Within optB88-vdW//r2SCAN+rVV10, the reaction Ru(chd)(CO)3 → Ru(chd)(CO)2* + CO* (Ru(chd)(CO)3 = tricarbonyl(1,3-cyclohexadiene)ruthenium) at a full inhibitor layer of bis(dimethylamino)dimethylsilane (bound by SiMe2(NMe2)2 → SiC6H17N2* + ½ H2; 1.9 per nm²), less one molecule per cell, on clean Ru(0001) (surface cell area 1.57 nm²) (remark: not checked against measurements) is found to have a final-state energy with products adsorbed, relative to reactants at infinite separation of -3.29 eV.
the reaction Al(Cp)* → Al* + (Cp)* on Al-terminated Al3Ta(110) was studied in rev-vdW-DF2 (remark: this method puts whole depositions too far uphill), where its surface reaction energy ΔE, each adsorbate in its own cell equals -0.14 eV.
Within rev-vdW-DF2, decomposition of adsorbed CH3C(C)CH to adsorbed CH3CC and adsorbed CH on the Mo(110) surface (remark: not checked against measurements) is found to have a surface reaction energy ΔE, each adsorbate in its own cell of -0.83 eV.
MoI2(ads) → MoI(ads) + I(ads) on hexagonal MoSi2(10-11) (Si termination) was studied in RPBE//rev-vdW-DF2 (remark: this method puts whole depositions too far uphill; the surface itself rearranges), where its surface reaction energy ΔE, each adsorbate in its own cell equals -0.20 eV.
Within r2SCAN+rVV10, the reaction phenol → OPh* + H* (by O-H scission, with the H going to the surface's N) on clean TiN(100) (surface cell area 1.16 nm²) (remark: not checked against measurements) is found to have a final-state energy with products adsorbed, relative to reactants at infinite separation of -1.43 eV.
Within r2SCAN+rVV10//rev-vdW-DF2, the elementary step CH2CHOH* + * → CH2COH* + H* on Ir(111) (remark: not checked against measurements) is found to have a surface reaction energy ΔE, each adsorbate in its own cell of -0.39 eV.
Within rev-vdW-DF2, the fragmentation of surface-bound Co(CO)3 into surface-bound Co(CO)2 and CO on silicon-terminated CoSi2(111) with 16.1 predeposited silicon atoms per square nanometer (supercell area of 1.12 nm²) (remark: this method puts whole depositions too far uphill) is found to have a surface reaction energy ΔE, each adsorbate in its own cell of -0.03 eV.
The reaction [C4H10O3P]H* + HfCl4 → [C4H10O3P]HfCl3* + HCl at a full inhibitor layer of butylphosphonic acid (bound by BuPO3H2 + OH* → PC4H10O3* + H2O; 3.3 per nm²) on amorphous HfO2 with 6.7 OH per 100 Å² of surface (surface cell area 1.19 nm²) was studied in r2SCAN+rVV10 (remark: not checked against measurements; one patch of a glass that a learned potential made; the separated products may be too high), where its E(separated products) − E(separated reactants) equals -0.67 eV.
Within rev-vdW-DF2//r2SCAN+rVV10, the reaction PH2C(CH3)3(g) → PH2* + C(CH3)3* (dissociative adsorption) at two bonded surface atoms (bare Si and bare Si) on otherwise H-covered Si(110) (1.25 nm² cell) (remark: not checked against measurements) is found to have a reaction energy from separated reactants to product of -1.81 eV.
the reaction Cu(Me-amd)* → Cu(CH3NC(CH3)NCH2)* + H* on Cu(111) (Me-amd: N,N'-dimethylacetamidinate) was studied in optB88-vdW//rev-vdW-DF2 (remark: this method puts whole depositions too far uphill), where its surface reaction energy ΔE, each adsorbate in its own cell equals 0.71 eV.
cyclo[C(CCHO)CCHCHCH]* + * → cyclo[C(CCH)CCHCHCH]* + O* over Rh(211) was studied in r2SCAN+rVV10//rev-vdW-DF2 (remark: not checked against measurements; the slab's lower magnetic state isn't used), where its surface reaction energy ΔE, each adsorbate in its own cell equals -0.19 eV.
Within HSE06-D3(BJ)//r2SCAN+rVV10, the reaction N-H* + HfCl4 → N-HfCl3* + HCl at a full inhibitor layer of trichloro(propyl)silane (bound by Si(nPr)Cl3 + H* → SiC3H7Cl2* + HCl; 2.6 per nm²) on amorphous Si3N4 surface with 4.3 NH2 nm⁻² and 4.3 NH nm⁻² (surface cell area 1.16 nm²) (remark: not checked against measurements; its edge-sharing tetrahedra may be unusually reactive; one patch of a glass that a learned potential made; the slab has a lower form) is found to have a final-state energy with products adsorbed, relative to reactants at infinite separation of 0.26 eV and an E(separated products) − E(separated reactants) of 0.52 eV.
The reaction Ru(tmm)(CO)3 → C7H5O3Ru* + H* (by C-H scission; Ru(tmm)(CO)3 = tricarbonyl(trimethylenemethane)ruthenium) at a full inhibitor layer of 3-hexyne (bound by hexyne → C6H9* + ½ H2; 3.4 per nm²) on clean W(110) (surface cell area 1.48 nm²) was studied in rev-vdW-DF2//r2SCAN+rVV10 (remark: not checked against measurements), where its final-state energy with products adsorbed, relative to reactants at infinite separation equals 1.69 eV.
Within r2SCAN+rVV10//rev-vdW-DF2, the reaction Mo(OH)* + H* → Mo* + H2O* on Si-terminated Mo3Si(110) (remark: this method puts whole depositions too far uphill) is found to have a surface reaction energy ΔE, each adsorbate in its own cell of 0.84 eV.
Al–acac bond scission (Al(acac)I2* → AlI2* + acac*) over Al/Co-terminated CoAl(110) (acac: acetylacetonate) was studied in optB88-vdW//rev-vdW-DF2 (remark: this method puts whole depositions too far uphill; an adsorbate has partly split; a bond is so stretched that an adsorbate may be little more than its pieces), where its surface reaction energy ΔE, each adsorbate in its own cell equals 0.96 eV.
Within r2SCAN+rVV10//rev-vdW-DF2, the reaction CCN* → CN* + C* on Al-terminated θ-CuAl2(001) (remark: not checked against measurements; the surface itself rearranges) is found to have a surface reaction energy ΔE, each adsorbate in its own cell of 0.87 eV.
The reaction O-H* + O-Ru(EtCp)* → (O)2Ru* + EtCpH (later ligand exchange; following O-H* + Ru(EtCp)(dmpd) → O-Ru(EtCp)* + Hdmpd; the grafted Ru is bonded to one O and one OH of the surface; dmpd = 2,4-dimethylpentadienyl) on amorphous SiO2 with 4.1 OH per nm² (1.45 nm² cell) was studied in ωB97M-V//r2SCAN+rVV10 (remark: not checked against measurements; one patch of a glass that a learned potential made), where its best-site reaction energy, products separated equals 4.00 eV.
SiH2Cl2* dissociation into SiHCl2* and H* on the Si-terminated C49-TiSi2(021) surface (a < c < b) was studied in RPBE//rev-vdW-DF2 (remark: not checked against measurements), where its surface reaction energy ΔE, each adsorbate in its own cell equals -0.62 eV.
The reaction O-H* + (O)2Zr(NMe2)2* → (O)3Zr(NMe2)* + HNMe2 (later ligand exchange; following O-H* + Zr(NMe2)4 → O-Zr(NMe2)3* + HNMe2 and then O-H* + O-Zr(NMe2)3* → (O)2Zr(NMe2)2* + HNMe2; the grafted Zr is bonded to four O of the surface) on hydroxylated monoclinic ZrO2(-111) with 4.5 bridging OH/nm² (1.33 nm² supercell) was studied in rev-vdW-DF2//r2SCAN+rVV10 (remark: not checked against measurements; the initial surface has a lower form), where its best-site reaction energy, products separated equals 0.56 eV.